1. D022 Al3Ti (I4/mmm), D022 structure: HSE06 (remark: not checked against measurements) ρλ along the a axis at constant λ 14.1 ×10⁻¹⁶ Ω m², resistivity–mean free path product for transport along c, constant-λ approximation 15.2 ×10⁻¹⁶ Ω m², direction-averaged ρ₀λ product (constant mean free path approximation) 14.4 ×10⁻¹⁶ Ω m²
2. IGZO (InGaZnO4) (#10), V_{Zn}–Hf_{In}, Ga and Zn ordered in rows, charge 0, spin 1/2, on the In site with 6 O at a mean 2.19 Å, about C1 symmetry, nucleus: Zn with 4 O at 1.97 to 1.99 Å, 1.99 Å from the atom with the most spin: DD-PBE0 on HSE06 geometries (remark: this charge is never the stable one; the isotropic part lacks core polarization) isotropic part of the zinc-67 hyperfine coupling -15.5 MHz, axial component (A∥ − A_iso)/2 of the ⁶⁷Zn hyperfine tensor -1.15 MHz
3. *OC(O)C(O)CC(O)O → *OC(O)CC(O)CO + *O over Cu(111): rev-vdW-DF2 (remark: not checked against measurements) reaction energy relative to isolated adsorbed species, without coadsorbate interactions 0.91 eV
4. protonolysis reaction TiCl4(g) + H2O2(g) → Ti(OOH)Cl3(g) + HCl(g): ωB97X-D3(BJ) ΔS‡ (298 K, 1 bar, singlet path, vs. separated reactants) -161.5 J/(mol K), vibrational zero-point component of Δ‡H on the singlet PES referenced to the separated reactants -6.8 kJ mol⁻¹
5. polar orthorhombic (Pca21) Hf0.5Zr0.5O2 with Al on 18.8% of the cation sites and compensating vacancies on 4.69% of the O sites, 0 GPa, Hf13Zr13Al6O61 quasirandom supercell, single configuration, single domain, 1-axis on the long axis, 3-axis on the polarization vector as defined from cubic fluorite: HSE06 (remark: not checked against measurements) d33 piezoelectric coefficient -6.9 pm/V, d31 piezoelectric coefficient -6.1 pm/V, d32 piezoelectric coefficient -2.7 pm/V, d15 piezoelectric coefficient -2.9 pm/V, d24 piezoelectric coefficient 7.0 pm/V, piezoelectric strain coefficient d33,f of a laterally clamped film, along c -8.38 pm/V
6. P at the hcp Ru Σ13 (31-40)[0001] symmetric tilt boundary, solute concentration at the boundary of 1 atom/0.83 nm²: r2SCAN (remark: only its sign was checked against measurements; the host has moments that may be an artifact) Rice-Wang strengthening energy per solute atom (positive = strengthening, negative = embrittling), solute in its most stable site on either fracture surface -1.05 eV, change in work of separation per area, solute in the most favourable surface site on either side of the fracture -0.20 J/m2
7. AlN (wurtzite), unstrained: r2SCAN+rVV10 effective coordination number around Al 4.0, average bond length lav of Al 1.889 angstrom, effective coordination number around N 4.0, average bond length lav of N 1.889 angstrom
8. gaseous MgEt2, name: diethylmagnesium: ωB97M-V//ωB97X-D3(BJ) proportion of Mg 3s character in the extra electron's orbital in the optimised anion structure 40 %, proportion of C 2p character in the extra electron's orbital in the optimised anion structure 11 %, proportion of C 2s character in the extra electron's orbital in the optimised anion structure 6 %, fraction of the relaxed anion's excess-electron orbital outside the occupied free-atom shells 43 %, RMS radius of the excess-electron orbital in the relaxed anion 3.2 angstrom